First-principles data

optB86b-vdW gives BSCl (space group P-3m1) a mass density of 2.60 g/cm3 and an energy relative to competing phases of 27 meV per atom.

DFT-PBEsol gives trigonal PdHf8C4Br8 (space group P3m1) a cell volume per atom of 20 Å3/atom.

r2SCAN+rVV10 gives the (110) surface of Na2LuBiTe4 (space group Imma) a valence band maximum below the vacuum level of 5.0 eV.

r2SCAN+rVV10 gives the (1 0 0) surface plane of monoclinic CsTaWO5F2 (space group Cm) (remark: may be polar) a surface energy σ of 1.0 J m⁻².

a learned potential, on slabs that it relaxed and DFT didn't predicts that DyAlO3 (space group Pnma) has an area-weighted surface energy of the Wulff shape (MLIP-relaxed slabs, no DFT relaxation) of 1.76 J m⁻², an area fraction of the dominant facet family in the Wulff shape (MLIP-relaxed slabs, no DFT relaxation) of 51 %, an equilibrium morphology flatness from MLFF-optimised slabs without DFT re-optimisation of 1.02, an equilibrium crystal shape (ECS) elongation from MLFF-relaxed slabs without DFT relaxation of 1.05 and a Wulff shape sphericity (MLIP-relaxed slabs, no DFT relaxation) of 0.94.

DFT (r2SCAN) predicts that LiAlS2 (space group I-42d) has a mass density of 2.06 g/cm3 and a cohesive energy of 4.24 eV/atom.

hybrid DFT (HSE06) gives PbTi8Ge15O48 (space group P1) a ΔE_f of -2.1 eV/atom.

DFT (r2SCAN) gives neutral V_O in orthorhombic PbPr2PdO7 (space group Imma) (remark: 4f moments left out) a total magnetic moment difference (cell with one vacancy minus perfect cell) of 0.00 μB.

hybrid DFT (HSE06) predicts that trigonal Bi6Al5IrTe6O36 (space group P321) has a calculated band gap including spin-orbit coupling of 2.21 eV.

DFT (r2SCAN) predicts that rhombohedral CuGe64 (space group R-3m) has a net magnetization of 0.0 μ_B/atom.

DFT (r2SCAN) gives hexagonal Th3Co11B4 (space group P6/mmm) a cell volume per atom of 12 Å3/atom.

DFT (r2SCAN) gives HfZrRu4Si2 (space group P4/mmm) a ΔE_f of -0.8 eV/atom.

DFT (r2SCAN) gives neutral V_Ir in orthorhombic FeIr2 (space group Immm) a total magnetic moment difference (cell with one vacancy minus perfect cell) of 0.79 μB.

DFT (r2SCAN) gives the (1 0 0) surface plane of orthorhombic RbKTa2Te2O12 (space group C222_1) a surface energy σ of 1.1 J m⁻².

r2SCAN+U+rVV10 predicts that rhombohedral KNiP3O9 (space group R3) has a shear modulus of 38 GPa and a Young's modulus (Y) of 87 GPa.

DFT (r2SCAN) predicts that tetragonal NaAg3Bi3AuCr16O56 (space group I4) has a ΔE_f of -1.6 eV/atom.

hybrid DFT (HSE06) gives rhombohedral Ca4Ga2As2S3 (space group R-3m) a calculated bandgap energy of 1.4 eV.

DFT (r2SCAN) gives triclinic NiSc3O6 (space group P-1) a shear modulus of 75 GPa and a Young's modulus (Y) of 197 GPa.

r2SCAN+rVV10 predicts that orthorhombic Al2SbAs (space group Pmc2_1) has a mass density of 4.03 g/cm3, an energy relative to competing phases of 32 meV per atom and a cohesive energy of 3.73 eV/atom.

hybrid DFT (HSE06) gives rhombohedral copper(III) oxide (space group R-3c) a net magnetization of 0.0 μ_B/atom.

DFT (r2SCAN) gives the (01-12) surface plane of rhombohedral (COTe)(CO2)7 (space group R3) a surface energy σ of 0.0 J m⁻².

DFT (r2SCAN) predicts that cubic BaLaMgAsO6 (space group F-43m) has a cell volume per atom of 12 Å3/atom.

r2SCAN+rVV10 gives monoclinic Cs7In8Sb8As3Te (space group P2_1) a shear modulus of 13 GPa and a Young's modulus (Y) of 32 GPa.

DFT (r2SCAN) gives orthorhombic Zr3Al2Ge (space group Cmcm) a net magnetization of 0.0 μ_B/atom.